crystal & system & theory & distance between C and its nearest neighbor In in the -1 charge state [angstrom] & magnitude of the C displacement from its lattice site for defect charge -1 [angstrom] \\
\hline
indium arsenide & C$_{As}$ center & DD-RSH-CAM & 2.24 & 0.01 \\